Calculated properties

* Pb2SnTiO6 (lead tin titanium oxide) (R3m, #160), +0.8% uniaxial strain along [0001]: LDA theoretical band gap 2.4 eV